Mn2Zn5 (C2/c) was studied in r2SCAN+rVV10 (remark: not the ground state), where its N(E) within ~0.4 eV of EF equals 0.425 states/eV per atom, its spin polarization around the Fermi energy equals -37.70 % and its max. atomic spin moment ms equals 3.882 μ_B.
Within rVV10, a copper dopant on a tellurium site (CuTe) in β-GaTe (1 in 16) is found to have a N(E) within ~0.4 eV of EF of 0.129 states/eV per atom.
A tin dopant on an aluminum site (SnAl) in Ti2AlC MAX phase (25% Sn) was studied in r²SCAN, where its N(E) within ~0.4 eV of EF equals 0.371 states/eV per atom.
Within HSE12s, ZrTi2N4 (Cmcm) is found to have a N(E) within ~0.4 eV of EF of 0.026 states/eV per atom.